{"compound": "HgCdSi2As4", "space_group": "P222_1, no. 17", "method": "r2SCAN", "high-frequency dielectric constant ε∞ (r2SCAN)": 13.50}
{"compound": "Dy2MgHfO6", "space_group": "P2_1/c, no. 14", "method": "r2SCAN", "high-frequency dielectric constant ε∞ (r2SCAN)": 4.05}